DD-PBE0 on HSE06 geometries predicts that hafnium-site cobalt in ordered Hf0.5Zr0.5O2 (Pc) (polar orthorhombic phase, Hf and Zr in alternate (001) planes, charge -3, spin 1, about C1 symmetry, nucleus: Hf with 8 O at 2.03 to 2.88 Å, 4.7 Å from the atom with the most spin) has a site spin magnetisation (Voronoi-cell integration) of 0.000 electrons. r2SCAN on HSE06 geometries predicts that Ta on Si's site in 4H-SiC (P63mc) (4H polytype, charge 0, spin 1/2, on the quasi-cubic site of Si, about C1 symmetry, nucleus: Si with 4 C at 1.86 to 1.91 Å, 3.04 Å from the atom with the most spin) (remark: not fully relaxed) has a site spin magnetisation (Voronoi-cell integration) of 0.019 electrons. hybrid DFT (HSE06) gives the aluminum–lutetium complex (Al_Hf–Lu_Hf) in monoclinic hafnium(IV) oxide (P2_1/c) (charge -1, spin 1/2, about C1 symmetry, nucleus: Hf with 7 O at 2.07 to 2.21 Å, 3.17 Å from the atom with the most spin) (remark: this charge is never the stable one) a site spin magnetisation (Voronoi-cell integration) of -0.005 electrons and a N_d↑ − N_d↓ in the atom's PAW sphere of -0.004 electrons. PBEsol on HSE06 geometries gives the aluminum–nitrogen complex (Al_Ge–N_O) in α-quartz germanium(IV) oxide (charge +1, spin 1/2, about C1 symmetry, nucleus: Ge with 4 O at 1.71 to 1.77 Å, 4.21 Å from the atom with the most spin) a site spin magnetisation (Voronoi-cell integration) of 0.004 electrons. PBEsol on HSE06 geometries predicts that the scandium–zirconium complex (Sc_Al–Zr_Al) in aluminium nitride (charge -1, spin 1, about Cs symmetry, nucleus: Sc with 4 N at 2.07 to 2.13 Å, part of the defect, 2.79 Å from the atom with the most spin) has a site spin magnetisation (Voronoi-cell integration) of 0.449 electrons. PBEsol on HSE06 geometries predicts that yttrium-site tin in cubic yttrium sesquioxide (Ia-3) (charge -2, spin 1/2, on the Y site with 6 O at a mean 2.28 Å, about C3 symmetry, nucleus: Sn with 3 O at 2.39 to 2.40 Å, part of the defect and with the most spin) (remark: this charge is never the stable one) has a site spin magnetisation (Voronoi-cell integration) of 0.383 electrons. r2SCAN on HSE06 geometries gives tin-site calcium in rutile tin(IV) oxide (charge 0, spin 1, about C2v symmetry, nucleus: Sn with 6 O at 1.96 to 2.14 Å, 2.14 Å from the atom with the most spin, mean of 2 alike) a site spin magnetisation (Voronoi-cell integration) of -0.007 electrons. PBEsol on HSE06 geometries gives zirconium-site vanadium in monoclinic zirconium(IV) oxide (charge -2, spin 3/2, about C1 symmetry, nucleus: V with 6 O at 2.05 to 2.30 Å, part of the defect and with the most spin) a site spin magnetisation (Voronoi-cell integration) of 2.490 electrons. PBEsol on HSE06 geometries gives the cadmium–indium complex (Cd_Ga–In_Ga) in gallium mononitride (charge +1, spin 1, about C1 symmetry, nucleus: Cd with 4 N at 2.11 to 2.20 Å, part of the defect, 2.19 Å from the atom with the most spin) a site spin magnetisation (Voronoi-cell integration) of 0.065 electrons. r2SCAN on HSE06 geometries gives the silicon–vacancy complex (Si_Ga–V_Ga) in gallium monoarsenide (charge 0, spin 1, about C1 symmetry, nucleus: Ga with 4 As at 2.45 to 2.47 Å, 2.45 Å from the atom with the most spin) (remark: the ground state is unsure) a site spin magnetisation (Voronoi-cell integration) of 0.012 electrons. r2SCAN on HSE06 geometries predicts that the hafnium–zinc complex (Hf_Al–Zn_Al) in α-aluminum(III) oxide (charge -1, spin 1/2, about C1 symmetry, nucleus: Hf with 6 O at 1.96 to 2.20 Å, part of the defect and with the most spin) has a site spin magnetisation (Voronoi-cell integration) of 0.645 electrons. PBEsol on HSE06 geometries gives the carbon–hydrogen complex (C_Ge–H_i) in germanium (at the measured lattice, charge 0, spin 1/2, about C3v symmetry, nucleus: Ge with 4 Ge at 2.41 to 2.45 Å, 2.41 Å from the atom with the most spin, mean of 3 alike) a site spin magnetisation (Voronoi-cell integration) of 0.025 electrons. DD-PBE0 on HSE06 geometries gives Ru on Ti's site in tetragonal SrTiO3 (I4/mcm) (charge 0, spin 1, about C1 symmetry, nucleus: Ru with 6 O at 1.90 to 2.01 Å, part of the defect and with the most spin) (remark: some of the distortion may be the host's own) a site spin magnetisation (Voronoi-cell integration) of 1.410 electrons. r2SCAN on HSE06 geometries gives Al on C's site next to a vacancy of C in C (Fd-3m) (charge 0, spin 1/2, about Cs symmetry, nucleus: C with 3 C at 1.51 to 1.52 Å and 1 Al at 2.06 Å, 2.73 Å from the atom with the most spin, mean of 2 alike) a site spin magnetisation (Voronoi-cell integration) of 0.108 electrons. hybrid DFT (HSE06) gives the aluminum–selenium complex (Al_Si–Se_Si) in elemental silicon (charge 0, spin 1/2, about C3v symmetry, nucleus: Se with 3 Si at 2.50 to 2.51 Å and 1 Al at 2.55 Å, part of the defect, 2.5 Å from the atom with the most spin) (remark: probably depends on the cell's size) a site spin magnetisation (Voronoi-cell integration) of 0.037 electrons, a s-orbital spin population in the atom's PAW sphere of 0.040 electrons, a local p-channel spin population (PAW-sphere projection) of -0.015 electrons and a N_d↑ − N_d↓ in the atom's PAW sphere of 0.002 electrons. r2SCAN on HSE06 geometries gives the iron–magnesium complex (Fe_Ga–Mg_Ga) in monoclinic gallium sesquioxide (charge +1, spin 3/2, on the Ga site with 6 O at a mean 2.00 Å and the Ga site with 6 O at a mean 2.00 Å, about C1 symmetry, nucleus: Mg with 6 O at 1.97 to 2.20 Å, part of the defect, 3.08 Å from the atom with the most spin) (remark: the ground state is unsure) a site spin magnetisation (Voronoi-cell integration) of 0.005 electrons. PBEsol on HSE06 geometries gives silicon-site zinc in zinc-blende Si0.5Ge0.5 (an ordered alloy, charge 0, spin 1, about C3v symmetry, nucleus: Zn with 4 Ge at 2.37 to 2.46 Å, part of the defect, 2.46 Å from the atom with the most spin) (remark: probably depends on the cell's size) a site spin magnetisation (Voronoi-cell integration) of 0.108 electrons. DD-PBE0 on HSE06 geometries predicts that silicon-site rhodium in β-trisilicon tetranitride (charge 0, spin 1/2, about Cs symmetry, nucleus: Si with 4 N at 1.69 to 1.74 Å, 3.13 Å from the atom with the most spin, mean of 2 alike) has a site spin magnetisation (Voronoi-cell integration) of 0.010 electrons.